| Compound | Symmetry | Functional | Cell volume per atom [Å³/atom] |
|---|---|---|---|
| W3ReC4 | Pmm2 | r2SCAN meta-GGA | 10 |
| CuAs | No. 194 | r2SCAN meta-GGA | 16 |
| CsSe4S5 | No. 2 | r2SCAN+rVV10 | 28 |
| NaAgAu2Ti2O6 | C2 | r2SCAN meta-GGA | 13 |